[DD-RSH-CAM] rock-salt magnesium oxide, Be-for-Mg substitution (remark: the host's gap may be too wide): transition level above valence band (+1/0) = 1.67 eV, transition level below conduction band (+1/0) = 6.85 eV
[DFT (r2SCAN)] amorphous phase of In-Ga-Zn-O with 4:2:3 cation stoichiometry, In atom (bonded to 5 O; to 6 O without the defect; 3.04 Å from the defect) at interstitial H (charge -1; as a hydroxyl; nearest metals Zn at 2.5 Å, Zn at 2.5 Å, In at 2.6 Å, In at 2.9 Å and In at 3.0 Å) (remark: such values missed their lab check, which had only other elements; a learned potential made the glass; it may ionize in a larger cell; metals trap two of the electrons, and in HSE06 such forms are almost never as stable as charge +1): quadrupole coupling C_Q of ¹¹⁵In = -311 MHz, field-gradient asymmetry η = 0.80
[transition-state theory on r2SCAN+rVV10] a-Si3N4 surface bearing 4.3 NH2 groups and 4.3 NH groups per nm², reaction Mo(CO)6 → Mo(CO)5* + CO at a full inhibitor layer of benzenethiol (bound by PhSH + NH2* → C6H5S* + NH3; 3.4 per nm²), less one molecule per cell,, 1.16 nm² periodic slab, gas held at 10 Pa (remark: not checked against measurements; an unconfirmed saddle; its edge-sharing tetrahedra may be unusually reactive; one patch of a glass that a learned potential made; the slab has a lower form; with estimated vibrations): log10 of the net rate per site in s⁻¹, ignoring competing reactions (150 °C) = -12.0, log10 of the net rate per site in s⁻¹, ignoring competing reactions (250 °C) = -9.8, log10 of the net rate per site in s⁻¹, ignoring competing reactions (350 °C) = -8.3
[r2SCAN+rVV10] NH3 on AlN(0001) carrying F at a 3:4 ratio to the top Al atoms, adsorbed without dissociation, 1.00/nm² (remark: the slab has an unscreened polarization field; a bond of the surface opens): deformation energy of the surface = 0.69 eV, deformation energy of the adsorbate = 0.02 eV, interaction energy of the deformed adsorbate and surface = -3.52 eV, nonlocal dispersion term of the adsorption energy = -0.11 eV, zero-point energy change on adsorption = 0.15 eV, highest harmonic wavenumber of the adsorbate = 3469 cm-1